Computed values

[DFT (r2SCAN)] monoclinic NaBiO₂ [P2/c, no. 13]: first-neighbor distance r(Bi–O) = 2.10 angstrom, first-neighbor distance r(Na–O) = 2.38 angstrom
[DFT (r2SCAN)] orthorhombic CaLuCuSe₃ [Cmcm, no. 63]: mean Bader basin volume V_Bader of Ca = 14.3 Å^3, mean Bader basin volume V_Bader of Lu = 14.2 Å^3, mean Bader basin volume V_Bader of Cu = 14.0 Å^3, mean Bader basin volume V_Bader of Se = 31.0 Å^3
[r2SCAN+rVV10] monoclinic Ba₂LaAl₂As₄ [C2/m, no. 12]: mean imaginary dielectric constant ε₂ due to interband transitions at wavelengths of 800 to 2500 nm = 5.2
[DFT (r2SCAN)] Sc3Hf2ZrN6 [C2/m]: reflectance trough wavelength = 480 nm, R at the reflectance dip = 1 %